First-principles data

Mg2Si2AsP3 [C2] was studied in r²SCAN, where its volume equals 21.4 Å^3/atom.
Within HSE06, without spin-orbit coupling, dysprosium gallium oxide (Dy3GaO6) [Cmc21] (wavelength: 213, thickness: 1200, diameter: 40, bias: 3, gap: HSE06, bands: semilocal, electron mobility: 50, hole mobility: 2) (remark: with an input set by hand; 4f levels left out) is found to have a calculated photodiode band gap of 5.33 eV.
Within HSE06, on the structure from r²SCAN, of the electrons alone, at long wavelengths, zinc chromium oxide (ZnCrO4) [Cmcm] is found to have a HSE06 birefringence of 0.167 and a refractive index from the HSE06 hybrid functional of 2.005.
sodium nickel hydride (NaNi4H7) [I4/mmm] was studied in r²SCAN, with independent particles, where its k (film, λ = 248 nm) equals 0.62 and its film refractive index at 248 nm equals 1.71.
Within HSE06, Cd5Se4S [P3m1] is found to have a hole Fermi surface complexity factor (HSE06) of 0.7, a smallest principal hole effective mass (HSE06) of 0.54 mₑ, a HSE06 minimum direct VB1–VB2 splitting near the VBM of 0.08 eV, an assured hole Fermi surface complexity factor (HSE06) of 0.7 and an assured hole DOS mass mdh calculated with the HSE06 hybrid functional of 0.63 mₑ.
Within r²SCAN, FeSi4P4 [P1] is found to have a shear modulus μ of 100 GPa and a Young's modulus of 235 GPa.
Zr9Co7In14 intermetallic [Fm-3m] was studied in r²SCAN, where its highest magnetic moment on any atom equals 1.78 Bohr magnetons, its magnetisation μ0M equals 0.05 T, its magnitude of the spin polarization at the Fermi level equals 13 % and its lowest energy among non-FM spin configurations, referenced to FM equals 9 meV per magnetic atom.
Measurements on Ag2S (acanthite, P21/c) find a density of 7.2 g/cm³ (printed as specific gravity). Measurements on Ag2S (α, P21/c) find a band gap of 0.9 eV (bulk, approximate value). silver sulfide (Ag2S) [Cmcm] was studied in HSEsol, where its calculated min. direct gap equals 1.98 eV and its mass per unit volume equals 6.71 g/cm³.
Within r²SCAN, titanium tantalum boride (Ti2Ta3B6) [Cmmm] is found to have a B0 of 276 GPa.
Within r²SCAN, tantalum boride (TaB) [Cmcm] is found to have a shear modulus μ of 228 GPa and a Young's modulus of 547 GPa.
scandium titanium nitride (ScTi2N3) [Immm] was studied in anisotropic Eliashberg theory in r²SCAN, where its anisotropic Migdal–Eliashberg critical temperature Tc (r²SCAN, SOC-corrected where applicable) equals 4.7 K.
CdI2-type NiO2 was studied in r²SCAN+U, where its volume equals 10.3 Å^3/atom.
sulvanite-type Cu3VTe4 [P-43m] was studied in Boltzmann equation in r²SCAN+rVV10, where its off-diagonal fraction κOD/κL at 300 K (BTE, r2SCAN) equals 0.74 %, its ratio of κL in the most conductive direction to that in the least conductive at 300 K (Boltzmann transport, r²SCAN) equals 1.00, its 300 K lattice thermal conductivity (LTC) in the lowest-κ direction from r2SCAN Boltzmann transport calculations equals 6.79 W/(m·K), its average phonon linewidth-to-frequency ratio at 300 K from the Boltzmann transport equation with r2SCAN equals 0.76 % and its r2SCAN BTE lattice thermal conductivity at 300 K, averaged over x, y and z equals 6.79 W/(m·K).
CuB4O7 [Cmcm] was studied in r²SCAN+U (remark: without LO-TO splitting), where its highest Γ-point phonon frequency equals 1217 cm-1.
Within r²SCAN, Rh4Ge3As [Pm] is found to have a net magnetization of 0.00 μB/atom.
Within HSE06, Al6C3N2 [R-3m] (temperature: 300, grain: 20) is found to have a κL,c (300 K, BTE, HSE06) of 22.87 W/(m·K).